Computed values

Ag_W defect in a free-standing 2H-WS2 monolayer by dielectric-dependent range-separated hybrid r2SCAN (remark: a charge is only barely stable) => charge state with the lowest formation energy at midgap EF 0.00 e, highest stable charge state 1 e, lowest accessible stable charge state q -2 e
H_Se defect in a free-standing 2H-WSe2 monolayer by r2SCAN+rVV10 => charge state with the lowest formation energy at midgap EF 0.00 e
Se_Te defect in a free-standing 2H-MoTe2 monolayer by rev-vdW-DF2 => charge state with the lowest formation energy at midgap EF 0.00 e
Ti on Mo's site beside an adatom of H in free-standing monolayer 2H-MoS2 by r2SCAN+rVV10 => charge state with the lowest formation energy at midgap EF -1 e